Computed values

Within r2SCAN, Pb$_{Mo}$ (next to 4 Mo and 4 W) in monoclinic Mo$_2$W (#12) (site fraction 1/24) (remark: doubtful: it includes the strain energy of another functional's geometry) is found to have an energy of substitution of 2.77 eV.

Au substituting for Co in CoAl6 (I4/mmm) (1 in 5) was studied in LDA (remark: doubtful: it includes the strain energy of another functional's geometry), where its energy of substitution equals 1.06 eV.

Within PBEsol, Ga$_{Si}$ in tetragonal Cu$_2$LaSi$_2$ (#139) (site fraction 1/10) is found to have an energy of substitution of 0.43 eV.

Within PET-OMat-S (machine-learned potential), In$_{Sn}$ in tetragonal ordered Sn$_{0.5}$Si$_{0.5}$O$_2$ (#113) (site fraction 1/4) is found to have an energy of substitution of 1.74 eV.

Within r2SCAN, N$_{C}$ (site 3 of 3) in rhombohedral C$_5$Hf$_8$ (#166) (site fraction 1/10) is found to have an energy of substitution of -1.91 eV.

Cd$_{Li}$ in rhombohedral lithium niobate (#161) (site fraction 1/8) was studied in r2SCAN (remark: doubtful: it includes the strain energy of another functional's geometry), where its energy of substitution equals 3.64 eV.

Within PET-OMat-S (machine-learned potential), B$_{C}$ in rhombohedral C$_2$MoTi (#166) (site fraction 1/14) is found to have an energy of substitution of 0.08 eV.

Au substituting for Pb in rock-salt PbSe (Fm-3m) (1 in 16) was studied in PBEsol (remark: doubtful: it includes the strain energy of another functional's geometry), where its energy of substitution equals 2.41 eV.

Sr substituting for La in rock-salt LaP (Fm-3m) (1 in 16) was studied in PBEsol, where its energy of substitution equals 1.59 eV.

Substitutional vanadium on the niobium site in delta′-niobium nitride (site fraction 1/18) was studied in PBE, where its energy of substitution equals 0.37 eV.

Within LDA, N$_{S}$ in a sheet of Pt$_3$SSe$_5$ (site fraction 1/4) (remark: doubtful: it includes the strain energy of another functional's geometry) is found to have an energy of substitution of 2.74 eV.

Ti$_{Ga}$ in tetragonal ordered AgIn$_{0.5}$Ga$_{0.5}$Te$_2$ (#82) (site fraction 1/5) was studied in PBEsol, where its energy of substitution equals 0.06 eV.

Within LDA, Zn$_{Na}$ in tetragonal BKN$_2$Na$_2$ (#139) (site fraction 1/10) (remark: doubtful: it includes the strain energy of another functional's geometry) is found to have an energy of substitution of 1.52 eV.

C$_{N}$ in cubic germanium nitride (Ge$_3$N$_4$) (#220) (site fraction 1/16) was studied in PBE (remark: doubtful: it includes the strain energy of another functional's geometry), where its energy of substitution equals 2.08 eV.

In$_{Si}$ (site 1 of 2) in trigonal ordered Hf$_{0.5}$Ti$_{0.5}$SiC$_2$ (#156) (site fraction 1/8) was studied in PBE, where its energy of substitution equals 2.76 eV.

Sb$_{S}$ (site 1 of 2) in hexagonal tungsten sulfoselenide (WSeS) (#187) (site fraction 1/12) was studied in r2SCAN (remark: doubtful: it includes the strain energy of another functional's geometry), where its energy of substitution equals 2.81 eV.

Within PET-MAD-S 1.6 (machine-learned potential), substitutional vanadium on the tantalum site in cubic ordered Ta$_{0.25}$Nb$_{0.75}$ (#225) (site fraction 1/8) is found to have an energy of substitution of 0.15 eV.

Ti$_{Nb}$ in tetragonal ordered Ta$_{0.5}$Nb$_{0.5}$C (#123) (site fraction 1/8) was studied in r2SCAN (remark: doubtful), where its energy of substitution equals -0.91 eV.

Within PBEsol, In$_{Sn}$ (6-fold site) in trigonal AuPd$_2$Sn$_2$ (#156) (site fraction 1/12) is found to have an energy of substitution of -0.03 eV.

Within r2SCAN, S substituting for I in K3ClI2 (P-3m1) (1 in 8) is found to have an energy of substitution of 2.80 eV.

Within vdW-DF2, Sr$_{Ba}$ in tetragonal Ba$_2$Cu$_3$LaO$_6$ (#123) (site fraction 1/4) is found to have an energy of substitution of 0.17 eV.

Within PET-OMat-S (machine-learned potential), Pb$_{In}$ in trigonal BGa$_2$InP$_4$ (#156) (site fraction 1/4) is found to have an energy of substitution of 1.18 eV.

Within PBEsol, Al$_{Mg}$ in cubic Mg$_4$O$_7$Te (#216) (site fraction 1/8) (remark: doubtful) is found to have an energy of substitution of -1.60 eV.

Within MACE-MPA-0 (machine-learned potential), As$_{S}$ (next to 3 Ta) in trigonal MoS$_2$Se$_2$Ta (#156) (site fraction 1/8) (remark: doubtful: it includes the strain energy of another functional's geometry) is found to have an energy of substitution of 1.53 eV.

As substituting for Si (next to 2 Mo, 5 Si and 3 W) in WMoSi4 (P21/m) (1 in 16) was studied in r2SCAN (remark: doubtful: it includes the strain energy of another functional's geometry), where its energy of substitution equals 1.25 eV.

Within PBEsol, Pb substituting for In (next to 1 As and 3 Sb) in In2AlAsSb2 (P3m1) (under +2% of biaxial strain in the (0001) plane (on the ordered crystal's own axes), 1 in 8) (remark: doubtful) is found to have an energy of substitution of 0.88 eV.

Cl$_{S}$ in zinc blende cadmium sulfide (site fraction 1/16) was studied in AM05, where its energy of substitution equals 0.57 eV.

Within RPBE, Mg$_{Al}$ in zinc blende aluminum phosphide (site fraction 1/16) is found to have an energy of substitution of 1.28 eV.

Sb$_{Mo}$ in hexagonal MoS$_2$TaTe$_2$ (#187) (site fraction 1/4) was studied in LDA (remark: doubtful: it includes the strain energy of another functional's geometry), where its energy of substitution equals 3.66 eV.

Within LDA, Si$_{N}$ in hexagonal yttrium nitride (YN) (#194) (site fraction 1/24) (remark: doubtful: it includes the strain energy of another functional's geometry) is found to have an energy of substitution of 6.27 eV.

Within PBEsol, Zn$_{In}$ in orthorhombic indium(I) bromide (InBr) (#63) (site fraction 1/12) (remark: doubtful) is found to have an energy of substitution of 1.06 eV.

Lu$_{La}$ (4-fold site) in tetragonal La$_3$Si$_2$ (#127) (site fraction 1/18) was studied in PBE, where its energy of substitution equals -0.16 eV.